Simulation summary

1. IrSi (iridium monosilicide) [Pnma, No. 62], vacancy-mediated Cu diffusion, at a Si lattice site with a paired Si vacancy, cell axes ordered b < a < c: r²SCAN (remark: not checked against measurements) vacancy–solute binding energy, positive for attraction 0.27 eV
2. MoC (molybdenum monocarbide) [P6̄m2, No. 187], vacancy-mediated Ta diffusion, replacing molybdenum, with a molybdenum-site vacancy as its partner: PBEsol on r2SCAN geometries (remark: not checked against measurements) vacancy–solute binding energy, positive for attraction 0.22 eV
3. ZrC (zirconium carbide) [Fm3̄m, No. 225], vacancy-mediated Co diffusion, replacing zirconium, with a zirconium-site vacancy as its partner: RPBE on r2SCAN geometries (remark: not checked against measurements) vacancy–solute binding energy, positive for attraction 2.56 eV
4. TaN (tantalum nitride) [P6̄m2, No. 187], vacancy-mediated Pd diffusion, replacing nitrogen, with a nitrogen-site vacancy as its partner: r²SCAN (remark: not checked against measurements; the host rearranges differently round the pair and the lone vacancy) vacancy–solute binding energy, positive for attraction 0.94 eV